First-principles data

[r2SCAN-D4//ωB97X-D3(BJ)] pre-reactive complex of the abstraction In(CH3)3 + Br → In(CH2)(CH3)2 + HBr in the gas phase, multiplicity = 2 (remark: not checked against measurements): H − H(separated reactants) at 298 K = -158.7 kJ mol⁻¹
[r2SCAN on HSE06 geometries] baddeleyite (zirconium(IV) oxide), Au-for-Zr substitution (AuZr), charge +2, spin 1/2, about C1 symmetry, nucleus: O with 1 Au at 2.07 Å and 3 Zr at 2.25 to 2.61 Å, 2.56 Å from the atom with the most spin (remark: in a test radical the isotropic part was over 25% off the all-electron value): ¹⁷O Fermi contact term = -13.4 MHz, ¹⁷O anisotropic HFCC A_aniso (A∥ = A_iso + 2A_aniso) = -11.2 MHz
[r2SCAN + T-matrix] boron nitride (BN) in F-43m, As-for-B substitution (AsB), net charge +2 e (remark: not checked against measurements; the defect's scattering is probably a little low; a charged defect's resonance can depend on the cell's size): lowest resonant phonon-scattering frequency, sharp or broad, from the scattering phase shifts = 8.3 THz
[DFT (r2SCAN)] alpha-aluminum(III) oxide, Sc-for-Al substitution (ScAl), spin magnetic moments of 0 and 1 μB in charge states 0 and -1, respectively (remark: this method missed its lab check): ε(0/1-) − Ev = 6.87 eV, Ec − ε(0/1-) = 0.28 eV
[PBE0-D3(BJ)//ωB97X-D3(BJ)] gas-phase dissociative electron attachment e⁻ + ScH(NMe2)2 → ScH(NMe2)⁻ + NMe2 (remark: not checked against measurements): thermochemical reaction threshold ΔE(0 K) = 3.12 eV
[PBEsol on rescaled r2SCAN geometries] ditantalum silicide (Ta2Si) in I4/mcm, freestanding 1.03-nm-thick (100)-oriented thin film, 10-layer slab, Si-terminated on both sides (remark: this method missed its lab check on elements' work functions): workfunction ϕ = 4.58 eV
[r2SCAN ΔSCF] amorphous indium gallium oxide with an atomic In:Ga ratio of 1:2, O atom (of a hydroxyl; neighbours Ga at 1.85 Å (which has 4 O), In at 2.20 Å (6 O); H at 1.003 Å; 1.0 Å from the defect) at interstitial H (charge +1; as a hydroxyl; nearest metals Ga at 2.4 Å, Ga at 2.5 Å, In at 2.6 Å, Ga at 2.9 Å and In at 3.3 Å) (remark: a learned potential made the glass; includes a lasting rearrangement of the glass; without the cell's charged background, about 0.2 eV higher per unit of positive charge): O 1s chemical shift in binding energy, referenced to the average of all O sites in the defect-free film = 0.66 eV
[rev-vdW-DF2//r2SCAN+rVV10] SiO2 (amorphous, free surface OH: 1.4 nm⁻²), etch step (*O)2Si(OH)2 + H2O(g) + H2O(g) → (*O)Si(OH)3 + *OH + H2O(g) (H2O breaking the Si-O back bond, with a second H2O as the proton's relay; once the site has reacted with 1 H2O), at the silicon atom originally bound to oxygen at 1.61, 1.63, 1.63 and 1.64 Å, with the 1.61 Å bond being cleaved, 1.45 nm² slab model (remark: not checked against measurements; one patch of a glass that a learned potential made; one site of one small amorphous model; the surface is metastable, as it has a lower form): E_coads (both molecules before reaction, negative when bound) = -2.12 eV, reaction energy from separated reactants to separated products = -0.45 eV, reaction energy from separated reactants to separated products at the most favorable site found = -0.71 eV, ΔE (separated reactants → adsorbed products) = -0.81 eV